Within SevenNet-0 (machine-learned potential), Ta3Mo2VC6 [Pm] (-4.5% biaxial strain in the (100) plane) is found to have an E_strain of 42.99 meV/atom and an average in-plane stress (σxx + σyy)/2 (tensile > 0) of -15.24 GPa.

Within PBEsol, orthorhombic CoFe [#65] ((001) plane strained biaxially by -3%) (remark: doubtful) is found to have an E_strain of 29.85 meV/atom.

monoclinic Mn5Fe5B4Si2 [#8] ((001) plane strained biaxially by -3%) was studied in PET-OMat-S (machine-learned potential), where its E_strain equals 21.65 meV/atom and its average in-plane stress (σxx + σyy)/2 (tensile > 0) equals -11.95 GPa.

monoclinic HfSn3O8 [#12] ((001) biaxial strain, ε∥ = +2.4%, ε⊥ = 0) was studied in SevenNet-l3i5 (machine-learned potential), where its E_strain equals 18.67 meV/atom and its average in-plane stress (σxx + σyy)/2 (tensile > 0) equals 9.392 GPa.

Within Stillinger-Weber (force field), trigonal ordered Cd0.5Hg0.5S [#156] (ε_[0001] = -1%, uniaxial) is found to have an E_strain of 0.741 meV/atom and a uniaxial stress (+ tensile, − compressive) of -0.947 GPa.

trigonal In2GaP3 [#156] (ε_[0001] = -0.75%, uniaxial) was studied in GFN1-xTB (tight binding), where its E_strain equals 0.466 meV/atom and its uniaxial stress (+ tensile, − compressive) equals -0.783 GPa.

Within PET-OMat-S+D3(BJ) (machine-learned potential), tsumoite (bismuth monotelluride) ((0001) biaxial strain, ε∥ = -1.5%, ε⊥ = 0) is found to have an E_strain of 4.552 meV/atom and an average in-plane stress (σxx + σyy)/2 (tensile > 0) of -1.427 GPa.

Within PET-OMat-S (machine-learned potential), Ge8SiC [Imm2] (+2.25% shear strain between [100] and [010]) is found to have an E_strain of 1.279 meV/atom and a τ of 0.843 GPa.

Ni3Pb2S2 [R-3m] (-1.5% biaxial strain in the (0001) plane) was studied in PBEsol, where its E_strain equals 3.267 meV/atom and its average in-plane stress (σxx + σyy)/2 (tensile > 0) equals -1.966 GPa.

Within MACE-MPA-0 (machine-learned potential), a sheet of Nb4Te3SSe4 (+3.2% uniaxial strain along a shortest lattice vector) is found to have an E_strain of 1.321 meV/atom and a uniaxial stress as force per unit width (positive for tension) of 0.866 N/m.

PtH4 [I41md] (-2% biaxial strain in the (001) plane) was studied in PET-OMAD-S (machine-learned potential), where its E_strain equals 1.640 meV/atom and its average in-plane stress (σxx + σyy)/2 (tensile > 0) equals -1.664 GPa.

wurtzite zinc oxide [#186] (sheared by +5.4% between the [0001] and [11-20] axes) was studied in SevenNet-l3i5+D3(BJ) (machine-learned potential), where its E_strain equals 3.811 meV/atom and its τ equals 1.864 GPa.

Within PBE, orthorhombic ordered CsSnBr1.5I1.5 [#47] ((001) plane strained biaxially by -0.75%) (remark: doubtful) is found to have an E_strain of 0.781 meV/atom.

tetragonal CPb3 [#115] ((001) plane strained biaxially by +3%) was studied in PBEsol (remark: doubtful), where its E_strain equals 8.894 meV/atom.

Within PET-MAD-S 1.6 (machine-learned potential), tetragonal NaLi2CuTiSe4 [#111] ((001) plane strained biaxially by -2%) is found to have an E_strain of 3.337 meV/atom and an average in-plane stress (σxx + σyy)/2 (tensile > 0) of -1.105 GPa.

tetragonal IrRhAl2 [#123] ((001) plane strained biaxially by -1%) was studied in PET-OMat-S (machine-learned potential), where its E_strain equals 2.475 meV/atom and its average in-plane stress (σxx + σyy)/2 (tensile > 0) equals -2.826 GPa.

tetragonal BaCdSb2 [#139] ((001) plane strained biaxially by -4.5%) was studied in r²SCAN, where its E_strain equals 41.48 meV/atom and its average in-plane stress (σxx + σyy)/2 (tensile > 0) equals -4.808 GPa.

Within PBE+D3(BJ), In3GaSe4 [P3m1] (+2% uniaxial strain along [1-100]) is found to have an E_strain of 2.060 meV/atom and a uniaxial stress (+ tensile, − compressive) of 1.177 GPa.

Within PBEsol, rhombohedral ordered In0.5GaAl0.5O3 [#146] (sheared by +1.12% between the [0001] and [11-20] axes) is found to have an E_strain of 0.315 meV/atom and a τ of 0.871 GPa.

Within r²SCAN, tetragonal Sn2GeC [#115] ((001) plane strained biaxially by +2%) is found to have an E_strain of 7.008 meV/atom and an average in-plane stress (σxx + σyy)/2 (tensile > 0) of 2.594 GPa.

tetragonal ordered W0.875Mo0.125 [#115] (under uniaxial strain of +2% in the [110] direction, other dimensions fixed) was studied in PET-MAD-S 1.6 (machine-learned potential), where its E_strain equals 7.314 meV/atom and its uniaxial stress (+ tensile, − compressive) equals 7.134 GPa.

A sheet of ordered In0.5Ga0.5Se (biaxial in-plane strain ε = +3%) was studied in BLYP, where its E_strain equals 11.97 meV/atom and its mean in-plane stress (σxx + σyy)/2 (negative in compression) equals 1.670 N/m.

rocksalt strontium oxide (ε_[001] = +2%, uniaxial) was studied in rigid-ion Morse (force field), where its E_strain equals 3.164 meV/atom and its uniaxial stress (+ tensile, − compressive) equals 2.858 GPa.

monoclinic GeSi2O6 [#5] ((100) plane strained biaxially by +1.5%) was studied in rigid-ion Morse (force field), where its E_strain equals 1.192 meV/atom and its average in-plane stress (σxx + σyy)/2 (tensile > 0) equals 0.939 GPa.